According to GGA-PBEsol, Ni3MnSc2 in P63/mmc has a mean spin polarisation of the phonon-limited current of 8 %, a max. current spin polarization P_max over all directions (e–ph scattering only) of 10 %, a magnitude of the mean spin polarization P of the phonon-limited conductivity of 8 % and an e-ph-limited resistivity at 300 K, minimised over current direction of 22.04 uOhm cm.
At the GGA-PBEsol level, Ni7Co4Fe in P-1 shows a mean spin polarisation of the phonon-limited current of 94 %, a max. current spin polarization P_max over all directions (e–ph scattering only) of 96 %, a magnitude of the mean spin polarization P of the phonon-limited conductivity of 94 % and an e-ph-limited resistivity at 300 K, minimised over current direction of 2.10 uOhm cm.